| formula | case | method | remark | result |
|---|---|---|---|---|
| MoBr₄* → MoBr₃* + Br* on Mo(110) with 5.3 × 10¹⁴ Br atoms/cm² present beforehand | 1.12 nm² surface supercell | optB88-vdW//rev-vdW-DF2 | the same calculation in rev-vdW-DF2 missed its lab check on clean surfaces' barriers; the barrier may be too high, as the path starts above the reactants' lowest state; no saddle, and the path may rise further | apparent barrier along the proposed path, referenced to the gas-phase reactant -2.89 eV |
| amorphous oxide with a metal composition of In:Ga:Zn = 2:1:1 | O atom (neighbours Ga at 1.98 Å (which has 3 O), In at 2.17 Å (5 O), Zn at 2.17 Å (3 O), In at 2.21 Å (6 O); 2.8 Å from the defect) at an O vacancy holding one H (charge 0; as H on metal; the missing O was bonded to 3 In and 1 Zn; nearest metals Ga at 1.7 Å, In at 1.8 Å, In at 2.3 Å, Zn at 2.9 Å and In at 3.6 Å) | LAK on r2SCAN geometries | a learned potential made the glass; this form is never the stable one in HSE06 | s-orbital spin population in the atom's PAW sphere 0.009 electrons; p spin population ρ_p inside the atom's PAW sphere 0.062 electrons |
| gas-phase reaction Co(iPr-amd)2 + HF → CoF(iPr-amd) + HiPr-amd | iPr-amd: N,N'-diisopropylacetamidinato | transition-state theory on r2SCAN-D4//PBE0-D3(BJ) | not checked against measurements; the saddle lies below the separated products; the reactants first form a complex; the barrier from the reactants' complex may be much higher | log10 of the pseudo-first-order rate constant in s⁻¹ at 100 Pa of co-reactant and 300 °C 6.2; log10 of the pseudo-first-order rate constant in s⁻¹ at 100 Pa of co-reactant and 400 °C 5.6 |
| amorphous HfO₂ (6.7 F nm⁻²) | etch step *HfF5 + *O + HF(g) + H2O(g) → *HfF5-F + *O-H + H2O(g) (HF splitting its H-F bond over HfF5 and O, with H2O as the proton's relay), at a site where one Hf atom starts bonded to F at 1.89, F at 2.06, F at 2.09, F at 2.15, F at 2.16, O at 1.96 Å, 1.19 nm² cell | r2SCAN+rVV10 | one patch of a glass that a learned potential made; one site of one small amorphous model; the saddle may be that of another motion; the surface is metastable, as it has a lower form | transition-state Bader charge of the reacting Hf atom 2.86 e; transition-state Bader charge of the reacting F atom -0.77 e |